First-principles data

amorphous In-Ga-Zn oxide (In:Ga:Zn = 1:1:4), O atom (bonded to 1 In, 1 Ga and 1 Zn; 3.08 Å from the defect) at interstitial H (charge -1; as H on metal; nearest metals In at 1.8 Å, Ga at 2.4 Å, Zn at 2.6 Å, Zn at 2.7 Å and Ga at 3.3 Å) by HSE06 on r2SCAN geometries (remark: such values missed their lab check; a learned potential made the glass; usually not the lowest form at this charge; the sign means little, as η is near 1) -> quadrupole coupling C_Q of ¹⁷O -3.93 MHz
a 3-layer stack of MoS2 in AbA BcB CbC stacking, sites lettered from the bottom, anions in capitals by rev-vdW-DF2 with spin-orbit coupling (remark: not checked against measurements) -> share of the conduction band minimum on layer 2 from the bottom 45 %, share of the conduction band minimum on layer 3 from the bottom 19 %
the gas-phase dissociation InH(OMe) → InH + OCH3 by CCSD(T)//ωB97X-D3(BJ) (remark: not checked against measurements) -> bond dissociation energy at 0 K 1.82 eV
HCl adsorbed on Si(100)-(2×1) with one NH2 and one H per dimer, all NH2 on the same side of the row, molecularly adsorbed at 0.85 per nm² by HSE06-D3//r2SCAN+rVV10 (remark: not checked against measurements; at best metastable, as a reacted form is lower in r2SCAN+rVV10) -> adsorption energy (negative if bound) -0.28 eV
bare C54-TiSi2(001), surface Ti atom (bonded to H and 8 Si, and to Ge of the adsorbate; level with the adsorbate-free surface's top heavy atom) beside reacted GeH4 (split into GeH3 (on Si and Ti) and H (on Si and Ti)), coverage 0.64 per nm² by r2SCAN+rVV10 (remark: the thin slab distorts; the surface is metastable, as it has a lower form; other products may be lower) -> bond length Ti-H 1.98 Å, shortest bond length Ti-Si 2.54 Å, longest bond length Ti-Si 2.84 Å, bond length Ti-Ge (to the adsorbate) 2.78 Å
the reaction C2H6* → C2H5* + H* on Al/Ir-terminated IrAl(110) by rev-vdW-DF2 (remark: not checked against measurements) -> reaction energy (each species adsorbed separately) -0.08 eV
SiHOH* → SiOH* + H* on the Si-terminated tetragonal WSi2(112) surface by harmonic transition-state theory on rev-vdW-DF2 (remark: this method missed its lab check on barriers; the barrier may be too low, as DFT didn't follow the whole path) -> log10 of the forward rate constant in s⁻¹ (200 °C) 6.6, log10 of the forward rate constant in s⁻¹ (300 °C) 7.8, log10 of the forward rate constant in s⁻¹ (400 °C) 8.6, log10 of the backward rate constant in s⁻¹ (300 °C, per site at unit coverages) 6.2
rutile-type TiO2, (100) film strained 50% of the way to the lattice of RhO2, space group Pnn2, the ideal rutile cell's axes by PBEsol (remark: the same calculation in r2SCAN+rVV10 missed its lab check; functionals disagree on whether it's polar; the cell is polar, so this may be a frozen ferroelectric's response; r2SCAN+rVV10 missed a lab check of how strain shifts anatase's soft mode; undoped rutile TiO2 comes out much too soft) -> soft-mode frequency along a 127 cm-1, soft-mode frequency along b 135 cm-1, soft-mode frequency along c 151 cm-1, soft-mode share of the ionic permittivity along a 0.98, soft-mode share of the ionic permittivity along b 0.97, soft-mode share of the ionic permittivity along c 0.99
hydroxylated α-Al2O3(0001) slab carrying 15.3 bridging OH groups per square nanometer of surface, B atom (bonded to 3 C, and to O of the surface) of intact adsorbed BMe3, adsorbed at a surface density of 0.73 × 10¹⁴ per cm² by PBEsol ΔSCF on r2SCAN+rVV10 geometries (remark: not checked against measurements) -> core-level B 1s binding-energy shift (relative to B bonded to 3 C in gaseous BMe3) -2.45 eV
monoclinic HfO2, Ba on the Hf site, q = -2 by r²SCAN -> Bader charge of O (mean over 2 atoms 2.4 Å from the defect's centre, the lower in value of 2 sorts there) -1.31 e, Bader charge of O (one atom 2.4 Å from the defect's centre, the higher in value of 2 sorts there) -1.27 e, Bader charge of O (one atom 2.5 Å from the defect's centre) -1.33 e, Bader charge of O (mean over 2 atoms 2.6 Å from the defect's centre, the lower in value of 2 sorts there) -1.35 e, Bader charge of O (one atom 2.6 Å from the defect's centre, the higher in value of 2 sorts there) -1.28 e, Bader charge of Hf (one atom 3.4 Å from the defect's centre) 2.61 e
amorphous Ga2O3, O atom (bonded to 3 Ga; 3.08 Å from the defect) at an O vacancy (charge 0; the missing O was bonded to 3 Ga; nearest metals Ga at 1.3 Å, Ga at 1.7 Å, Ga at 3.0 Å, Ga at 3.2 Å and Ga at 3.3 Å) by LAK on r2SCAN geometries (remark: such values missed their lab check; a learned potential made the glass; includes a lasting rearrangement of the glass) -> quadrupole coupling C_Q of ¹⁷O 6.20 MHz
isolated neutral Nb–Ag atom pair, lowest-energy spin-unrestricted solution found by scalar-relativistic PBE0 (remark: unlike r2SCAN's) -> net number of unpaired spins (0.5 Å apart) 4